Simulation summary

Within r²SCAN+rVV10, AgPtAsS<sub>2</sub> (Cmc2<sub>1</sub>) is found to have a modulus of rigidity of 22 GPa and a Young's modulus E of 63 GPa. Within r²SCAN+U, manganese(II) metasilicate clinopyroxene is found to have a modulus of rigidity of 48 GPa and a Young's modulus E of 121 GPa. Within r²SCAN+rVV10, TlWSbO6 (Ima2) is found to have a modulus of rigidity of 73 GPa and a Young's modulus E of 179 GPa. Within r²SCAN, Sc<sub>5</sub>Hf<sub>5</sub>Ge<sub>6</sub> (Amm2) is found to have a modulus of rigidity of 82 GPa and a Young's modulus E of 200 GPa. heterosite ferric orthophosphate was studied in r²SCAN+U, where its modulus of rigidity equals 53 GPa and its Young's modulus E equals 123 GPa. Within r²SCAN, Sc<sub>6</sub>SbSe<sub>4</sub> (C2/m) is found to have a modulus of rigidity of 40 GPa and a Young's modulus E of 102 GPa. AgZnGaS<sub>3</sub> (P2<sub>1</sub>) was studied in r²SCAN+rVV10, where its modulus of rigidity equals 25 GPa and its Young's modulus E equals 67 GPa. LaOBr (P4/nmm) was studied in r²SCAN, where its modulus of rigidity equals 28 GPa and its Young's modulus E equals 68 GPa. Within r²SCAN+U, tetragonal spinel cobalt manganite is found to have a modulus of rigidity of 60 GPa and a Young's modulus E of 159 GPa. BaCu2Te2 (Pnma) was studied in r²SCAN+rVV10, where its modulus of rigidity equals 25 GPa and its Young's modulus E equals 66 GPa. Chevrel-phase Mo<sub>3</sub>Se<sub>4</sub> was studied in r²SCAN, where its modulus of rigidity equals 21 GPa and its Young's modulus E equals 51 GPa. Within r²SCAN+rVV10, ordered Cd<sub>0.75</sub>Zn<sub>0.25</sub>Te (P-43m) is found to have a modulus of rigidity of 16 GPa and a Young's modulus E of 42 GPa. Ni<sub>8</sub>Rh<sub>3</sub> (C2/m) was studied in r²SCAN, where its modulus of rigidity equals 106 GPa and its Young's modulus E equals 274 GPa. Within r²SCAN+rVV10, Sc<sub>3</sub>Pd<sub>4</sub>Ge<sub>4</sub> (Immm) is found to have a modulus of rigidity of 65 GPa and a Young's modulus E of 169 GPa. Within r²SCAN+U, delafossite copper(I) ferrite (R-3m) is found to have a modulus of rigidity of 53 GPa and a Young's modulus E of 142 GPa. Sr<sub>3</sub>Nb<sub>2</sub>O<sub>8</sub> (R-3) was studied in r²SCAN+rVV10, where its modulus of rigidity equals 34 GPa and its Young's modulus E equals 91 GPa. Within r²SCAN, V<sub>2</sub>NiGa (F-43m) is found to have a modulus of rigidity of 63 GPa and a Young's modulus E of 165 GPa. Within r²SCAN, AuInSe<sub>2</sub> (Cc) is found to have a modulus of rigidity of 9 GPa and a Young's modulus E of 24 GPa. YCuTe<sub>2</sub> (P2/m) was studied in r²SCAN+rVV10, where its modulus of rigidity equals 23 GPa and its Young's modulus E equals 59 GPa. Within r²SCAN, Li4Sr3Ge2N6 (C2/m) is found to have a modulus of rigidity of 59 GPa and a Young's modulus E of 146 GPa. Within r²SCAN, Sc3GaN2 (P63/mmc) is found to have a modulus of rigidity of 101 GPa and a Young's modulus E of 243 GPa. Within r²SCAN, Cd<sub>2</sub>ScSbO<sub>6</sub> (R3) is found to have a modulus of rigidity of 80 GPa and a Young's modulus E of 207 GPa. ZnNi<sub>9</sub>O<sub>10</sub> (P-1) was studied in r²SCAN+U, where its modulus of rigidity equals 104 GPa and its Young's modulus E equals 267 GPa. Within r²SCAN+U, Y<sub>2</sub>Cr<sub>2</sub>O<sub>7</sub> (I4<sub>1</sub>/a) is found to have a modulus of rigidity of 99 GPa and a Young's modulus E of 257 GPa.